DFT results

According to PBEsol+SOC, ZrPtAl (space group P-62m, no. 189) has a plasma frequency of 2.8 eV, an rms Fermi velocity of 0.29 ×10⁶ m/s, a density of states at the Fermi level for both spins of 0.64 per eV per atom, a λ of 0.62, an electron-phonon coupling parameter for transport of 0.66 and an energy below which phonons contribute 50% of the transport coupling constant λtr of 12 meV. At the HSE06+SOC level, electron carriers in RbReO4 (space group I4_1/a, no. 88) shows a thermoelectric power at 900 K and a carrier density of 1e+18 cm⁻³ of -800 uV/K, a thermoelectric power at 900 K and a carrier density of 1e+19 cm⁻³ of -602 uV/K, a thermoelectric power at 900 K and a carrier density of 1e+20 cm⁻³ of -404 uV/K and a thermoelectric power at 900 K and a carrier density of 1e+21 cm⁻³ of -213 uV/K.